First-principles data

Within GLLB-SC, monoclinic Y$_{2}$O$_{3}$ (under 10 GPa) is found to have a harmonic average of the effective mass of holes over crystal directions of 1.845 m_e.
Pb$_{3}$O$_{4}$ (Pbam) (+0.5% [100] uniaxial strain) was studied in r²SCAN+rVV10, where its harmonic average of the effective mass of holes over crystal directions equals 0.460 m_e, its strain energy per atom equals 0.090 meV per atom and its σ (uniaxial, tension positive) equals 0.328 GPa.
MnAg$_{2}$SiSSe$_{3}$ (Cm) was studied in LDA (remark: doubtful), where its harmonic average of the effective mass of holes over crystal directions equals 0.792 m_e.
Within r²SCAN+rVV10, CdLiKSe$_{2}$ (C2/m) is found to have a harmonic average of the effective mass of holes over crystal directions of 0.639 m_e.
rhombohedral GaAlIn2Se6 (R3m) (uniaxial strain ∥ [11-20]: +0.75%) was studied in rev-vdW-DF2, where its harmonic average of the effective mass of holes over crystal directions equals 0.680 m_e, its strain energy per atom equals 0.303 meV per atom and its σ (uniaxial, tension positive) equals 0.522 GPa.
Within PBEsol, RbTaP2O8 (C2/m) (+1% uniaxial strain along [001]) (remark: doubtful) is found to have a harmonic average of the effective mass of holes over crystal directions of 3.300 m_e.
C$_{8}$H$_{6}$O$_{4}$S$_{2}$W (P$\bar{1}$) (under 3 GPa) was studied in SOGGA (remark: doubtful), where its harmonic average of the effective mass of holes over crystal directions equals 3.416 m_e.
Sn$_{3}$HfO$_{8}$ (C222) was studied in r²SCAN (remark: doubtful), where its harmonic average of the effective mass of holes over crystal directions equals 2.784 m_e.
CsIF6 (R-3m) was studied in MN12-L (remark: doubtful), where its harmonic average of the effective mass of holes over crystal directions equals 4.889 m_e.
SnZnNa$_{2}$Se$_{4}$ (I$\bar{4}$2m) was studied in AM05, where its harmonic average of the effective mass of holes over crystal directions equals 0.601 m_e.
Within LDA, Al$_{2}$InScN$_{4}$ (P3m1) is found to have a harmonic average of the effective mass of holes over crystal directions of 0.740 m_e.
CH$_{8}$N$_{4}$O$_{4}$Te (P$\bar{1}$) (+2% biaxial strain in (100), no Poisson relaxation) was studied in rVV10 (remark: doubtful), where its harmonic average of the effective mass of holes over crystal directions equals 3.115 m_e.
SnTi$_{3}$O$_{8}$ (P2) (uniaxial [100] strain of +1.5%, laterally clamped) was studied in PBEsol, where its harmonic average of the effective mass of holes over crystal directions equals 2.177 m_e, its strain energy per atom equals 1.937 meV per atom and its σ (uniaxial, tension positive) equals 4.436 GPa.
Co4P4Se3S (R3) (on the lattice of Rh4P4Se3S) was studied in SCAN, where its harmonic average of the effective mass of holes over crystal directions equals 0.429 m_e.
Within PBEsol, AlGa$_{7}$N$_{8}$ (Cm) (under 2 GPa) is found to have a harmonic average of the effective mass of holes over crystal directions of 0.535 m_e.
Within PBEsol+D3, Ag$_{2}$ZnSiTe$_{3}$S (P1) is found to have a harmonic average of the effective mass of holes over crystal directions of 0.198 m_e.
C$_{15}$H$_{10}$O$_{2}$ (P$\bar{1}$) was studied in LDA, where its harmonic average of the effective mass of holes over crystal directions equals 2.324 m_e.
Within PBEsol, Ga$_{2}$Bi$_{2}$BaO$_{7}$ (R32) (remark: doubtful) is found to have a harmonic average of the effective mass of holes over crystal directions of 1.349 m_e.
Within SCAN+rVV10, Sr2PtH4 (I4/mmm) is found to have a harmonic average of the effective mass of holes over crystal directions of 0.460 m_e.
Ga5N2P2As (Imm2) (+2% uniaxial strain along [010], other dimensions held) was studied in PBEsol (remark: doubtful), where its harmonic average of the effective mass of holes over crystal directions equals 0.115 m_e.
Within PBEsol, CsSe$_{3}$ (P$\bar{1}$) (at the lattice parameters of CsS$_{3}$) is found to have a harmonic average of the effective mass of holes over crystal directions of 1.190 m_e.
HfSn2SSe5 (P3m1) was studied in BEEF-vdW, where its harmonic average of the effective mass of holes over crystal directions equals 0.522 m_e.
C$_{5}$H$_{12}$Te$_{4}$ (I$\bar{4}$) was studied in v2-sregTM (remark: doubtful), where its harmonic average of the effective mass of holes over crystal directions equals 1.947 m_e.
AlGa$_{4}$BP$_{6}$ (P3m1) was studied in PBEsol, where its harmonic average of the effective mass of holes over crystal directions equals 0.244 m_e, its G$_{VRH}$ equals 54.87 GPa, its VRH Young's modulus equals 137.3 GPa, its elastic stiffness c11 equals 165.9 GPa and its elastic stiffness c12 equals 55.12 GPa.
Within GLLB-SC, TeAsI (P21/m) (+2.4% biaxial strain in the (100) plane, other dimensions held) is found to have a harmonic average of the effective mass of holes over crystal directions of 1.169 m_e.
Within PBEsol, PtAl$_{2}$SrO$_{6}$ (R$\bar{3}$) is found to have a harmonic average of the effective mass of holes over crystal directions of 2.250 m_e, a G$_{VRH}$ of 60.16 GPa, a VRH Young's modulus of 154.6 GPa, an elastic stiffness c11 of 284.5 GPa and an elastic stiffness c12 of 83.41 GPa.
Within WC, 15R-ZnS ([1$\bar{1}$00]–[11$\bar{2}$0] shear strain: +1.5%) is found to have a harmonic average of the effective mass of holes over crystal directions of 0.476 m_e, a strain energy per atom of 0.445 meV per atom and a stress in shear of 0.472 GPa. In experiments on unstrained ZnS (wurtzite, P63mc), the hole mass is 0.6 m_e.
face-centered cubic Ar was studied in PBEsol+D3+SOC (remark: doubtful), where its harmonic average of the effective mass of holes over crystal directions equals 2.683 m_e.
SnCdK$_{2}$Cl$_{6}$ (R3) (at the lattice parameters of K$_{2}$CdSnBr$_{6}$) was studied in r²SCAN, where its harmonic average of the effective mass of holes over crystal directions equals 1.290 m_e, its elastic stiffness c11 equals -5.23 GPa, its elastic stiffness c12 equals 12.18 GPa, its elastic stiffness c13 equals -9.02 GPa and its elastic stiffness c33 equals -4.82 GPa.
Within PBEsol, Al$_{8}$PAs$_{5}$Sb$_{2}$ (R3m) is found to have a harmonic average of the effective mass of holes over crystal directions of 0.272 m_e.
InZnRbCl$_{6}$ (P312) was studied in r²SCAN, where its harmonic average of the effective mass of holes over crystal directions equals 2.754 m_e, its G$_{VRH}$ equals 8.31 GPa, its VRH Young's modulus equals 21.92 GPa, its elastic stiffness c11 equals 43.05 GPa and its elastic stiffness c12 equals 20.23 GPa.
NiCs$_{2}$Br$_{5}$ (P4/mmm) was studied in r²SCAN (remark: doubtful), where its harmonic average of the effective mass of holes over crystal directions equals 1.240 m_e.